DFT results

Ge2 La1 Ru2 [I4/mmm]
functional: r²SCAN
calculated density: 8.58 g/cm³
decomposition energy (negative if stable): -133 meV/atom
energy of cohesion: 5.59 eV per atom
DOS at the Fermi level: 0.38 per eV per atom